Crystal  Space group  Case  Method  Drude plasma frequency [eV]
H1 N13 O4 Sc18  P4/mmm  -  r²SCAN, from the optical spectrum  3.60
K2Cu3Se3  P63/mcm  -  r²SCAN+rVV10, from the optical spectrum  2.91
S4 Sc3  Cmmm  -  r²SCAN, from the optical spectrum  3.71
Ge13 Y5  Cmme  wavelength: 633, thickness: 10  r²SCAN, from the optical spectrum  3.74
fluorite-type TmH₂  -  -  r²SCAN, from the optical spectrum  5.11
Na4 Nb1 O4  I4̄2m  -  r²SCAN, from the optical spectrum  2.69
Hf11C8Cl6  P3m1  -  r²SCAN, from the optical spectrum  2.71
Ba2 Nb1 O4  I4/mmm  -  r²SCAN, from the optical spectrum  2.77